DFT results

1. Rh-Pd-Ni compound RhPd₄Ni₄ (space group I4/mmm), (1 1 0) surface, 11.2 Å thick: r2SCAN+rVV10 surface energy 2.1 J/m2
2. lutetium scandium indium fluoride (Lu₃ScIn₂F₁₄) (space group Imm2): r2SCAN median energy of the optical transitions 9.643 eV, energy of mixing from Sc2InF7 and Lu2InF7 in the Cmmm structure 2.788 meV/atom
3. Ga₇P₄As₃ (space group Imm2), Pb on the Ga site (next to 3 As and 1 P), sublattice concentration 1/14: TM (remark: doubtful: it includes the strain energy of another functional's geometry) substitution energy 2.1 eV
4. sodium thallium chromium chloride (NaTl₂CrCl₆) (space group P3̄m1), (101̄0) surface, 6.0 Å thick: r2SCAN net magnetic moment 0.3 μB/atom
5. calcium platinum germanide (CaPtGe) (space group P2₁3), (0 0 1) surface, 9.6 Å thick: r2SCAN surface energy 1.2 J/m2
6. Ga2SSeTe (space group Cm), Bi substituting for Se, 1 in 6: optB86b-vdW computed widest gap near the Fermi level 0.546 eV, computed gap between filled and empty levels 0.000 eV
7. yttrium ruthenium antimonide (Y₆RuSb₂) (space group P6̄2m): r2SCAN+SOC density of states within about 0.2 eV of the Fermi level 0.988 states/eV per atom
8. Y-Sc-Pd-Cu compound YSc₃Pd₈Cu₄ (space group Immm): r2SCAN formation energy -0.7 eV/atom